Calculated properties

LAK on r2SCAN geometries predicts that an O atom (bonded to 2 In, 1 Ga and 1 Zn; 3.93 Å from the defect) at interstitial H (charge -1; as a hydroxyl; nearest metals Ga at 2.4 Å, Ga at 2.5 Å, Zn at 2.8 Å, Ga at 2.9 Å and Ga at 3.1 Å) in amorphous InGaZnO4 (remark: such values missed their lab check; a learned potential made the glass; metals trap two of the electrons, and in HSE06 such forms are almost never as stable as charge +1) has an oxygen-17 quadrupolar coupling C_Q of -1.84 MHz.